{"compound": "La4Cu3Sb8", "space_group": "P-4m2", "method": "r²SCAN+rVV10", "colour CIELAB (L*)": 72, "colour CIELAB (a*)": -1, "colour CIELAB (b*)": -2, "colour CIELAB (C*)": 2}
{"compound": "intermetallic La2MgCu4Ga3", "space_group": "P-4m2, tetragonal", "method": "r2SCAN meta-GGA", "colour CIELAB (L*)": 77, "colour CIELAB (a*)": 3, "colour CIELAB (b*)": 2, "colour CIELAB (C*)": 4}
{"compound": "intermetallic Pt12AgSn3", "space_group": "P4/mmm, tetragonal", "method": "r2SCAN meta-GGA", "colour CIELAB (L*)": 83, "colour CIELAB (a*)": 0.00, "colour CIELAB (b*)": 2, "colour CIELAB (C*)": 2}
{"compound": "intermetallic Ce2Ir3Be", "space_group": "R-3m, rhombohedral", "method": "r2SCAN meta-GGA", "colour CIELAB (L*)": 81, "colour CIELAB (a*)": 1, "colour CIELAB (b*)": 1, "colour CIELAB (C*)": 2}